At the HISS level, an O vacancy in amorphous InGaZnO4 of low density (5.24 g/cm³) (168-atom sample no. 5) (remark: a learned potential made the glass; not checked against measurements; the highest saddle's energy is only estimated; corrected for the glass's own relaxation) shows a long-range migration barrier from the lowest-energy site, charge state +2 of 2.27 eV.